DFT results

Crystal	Symmetry	Case	Theory	Remark	Result
N dangling bond (backed by two Si) near the interface of SiO2 on Si3N4 (model 2)	-	distance from interface 2 into the amorphous Si3N4: 2.9 Å	DFT (r2SCAN)	one site in one model; the glass itself may hold the carrier; the same calculation in HSE06 missed its lab check	transition level above valence band of amorphous Si3N4 (0/-1) 0.47 eV
GaN	-	Be–Fe complex (Be_i–Fe_Ga), charge +1, spin 2, about Cs symmetry, nucleus: N with 1 Be at 1.65 Å, 3 Ga at 1.98 to 2.03 Å and 1 Fe at 2.19 Å, 2.19 Å from the atom with the most spin, mean of 2 alike	DD-PBE0 on HSE06 geometries	the sign means little, as η is near 1	quadrupole coupling eQVzz/h of ¹⁴N -0.86 MHz
amorphous Ga-Zn-O with Ga:Zn = 1:5	-	Zn atom (bonded to 4 O; 2.33 Å from the defect) at an O vacancy holding two H (charge +2; as one H on metal and a hydroxyl; the missing O was bonded to 4 Zn; nearest metals Zn at 1.9 Å, Zn at 1.9 Å, Zn at 2.3 Å, Zn at 2.9 Å and Zn at 3.1 Å)	DFT (r2SCAN)	not checked against measurements; a learned potential made the glass; without the cell's charged background, about 0.2 eV higher per unit of positive charge; with the core hole its sign may differ	initial-state Zn 1s binding-energy shift (relative to its element's mean in the defect-free film) -0.08 eV; initial-state Zn 1s binding-energy shift (relative to the same atom without the defect) 0.24 eV
amorphous oxide with a metal composition of In:Ga:Zn = 2:1:1	-	In atom (neighbours O at 2.12, 2.14, 2.15, 2.26 and 2.29 Å; H at 1.87 Å; nearest metal Zn at 2.86 Å; 1.87 Å from the defect) at an O vacancy holding one H (charge -1; as H on metal; the missing O was bonded to 3 In and 1 Zn; nearest metals In at 1.8 Å, In at 2.1 Å, Zn at 2.2 Å, In at 2.3 Å and Ga at 3.2 Å)	DFT (r2SCAN)	such values missed their lab check, which had only other elements; a learned potential made the glass; it may ionize in a larger cell; metals trap two of the electrons, and in HSE06 such forms are almost never as stable as charge +1	quadrupole coupling C_Q of ¹¹⁵In 211 MHz; field-gradient asymmetry η 0.23
hydroxylated monoclinic ZrO2 (001) slab, 7.5 bridging OH per nm², 5.6 OH per nm² replaced by Br	-	reaction OH(surface) + 1/2 Br2(g) → Br(surface) + 1/2 O2(g) + 1/2 H2(g), surface unit cell of 1.07 nm²	HSE06//r²SCAN+rVV10	not checked against measurements	mean reaction energy (from zero up to this coverage) 2.12 eV
reactant complex of the gas-phase ligand exchange Sn(N(CH3)2)4 + SiH2Cl2 → Sn(N(CH3)2)3Cl + SiH2ClN(CH3)2	-	multiplicity: singlet	ωB97X-D3(BJ)	-	Sn-N distance (bond that the reaction breaks) 2.05 Å; Sn-N Mayer bond order (bond that the reaction breaks) 0.75; Si-Cl distance (bond that the reaction breaks) 2.14 Å; Si-Cl Mayer bond order (bond that the reaction breaks) 0.97; Sn-Cl distance (bond that the reaction forms) 4.71 Å; Sn-Cl Mayer bond order (bond that the reaction forms) 0.00
amorphous HfO2 film on amorphous SiO2	-	O atom (bonded to 1 Si at 1.62 Å and 1 Hf at 1.96 Å with an angle of 141°; 3.8 Å from the defect's centre; 0.7 Å into the amorphous SiO2 from the interface) at interstitial O (charge -2; 1.1 Å into the amorphous HfO2 from the interface) in a stack	r²SCAN ΔSCF on HSE06 geometries	atoms' shifts narrowly missed their lab check; one small model of the interface	core-level O 1s binding-energy shift (relative to the same atom without the defect) -0.58 eV
Ge	-	vacancy–Ga complex (VGe–GaGe), energetically preferred configuration in each charge state	hybrid DFT (HSE06)	the spin is unsure	lowest principal value of the elastic dipole (positive if it expands the crystal) (charge -1, Fermi level at the valence band top) -7.4 eV; middle principal value of the elastic dipole (positive if it expands the crystal) (charge -1, Fermi level at the valence band top) -4.1 eV; highest principal value of the elastic dipole (positive if it expands the crystal) (charge -1, Fermi level at the valence band top) -4.1 eV
H interstitial near where pseudomorphic Al0.25Ga0.75As meets the (001) face of GaAs	-	7.0 Å into the GaAs from interface 2, bonded to 1 As + 1 Ga at charge +1, bonded to 1 Ga at charge -1, Fermi level at the VBM of GaAs, against H2 molecules	DFT (r2SCAN)	one site in one model; its depth differs with its charge; not checked against measurements	formation energy (charge -1) 2.17 eV
pristine Ta(110)	-	ordered monolayer of the carboxylic acid C13H23F3O2 (R-COOH → RCOO* + ½ H2, R = 12,12,12-trifluorododecyl), 3.26 molecules per square nanometre, with 1 in the computational cell	BEEF-vdW on rev-vdW-DF2 geometries	this kind of calculation missed its lab check; such changes were mostly too negative; a carboxylate has bent over, and binds through its carbon too	change in work function on coating -0.58 eV
ZnO	-	S–Cu complex (SO–CuZn), charge 0, spin 1/2, about Cs symmetry, nucleus: Cu with 3 O at 1.91 to 2.12 Å and 1 S at 2.22 Å, part of the defect and with the most spin	r²SCAN on HSE06 geometries	not checked against measurements	quadrupole coupling eQVzz/h of ⁶³Cu 96.3 MHz
InAl3As4	P-43m, #215	Pd-for-In substitution (PdIn), chemically ordered alloy	DFT (r2SCAN)	the spin is unsure	unpaired electrons (charge +2) 1; unpaired electrons (charge -2) 1; unpaired electrons (charge -3) 0.0; local moment on the Pd atom (charge +2, in its PAW sphere) 0.22 μB; local moment on the Pd atom (charge -2, in its PAW sphere) 0.39 μB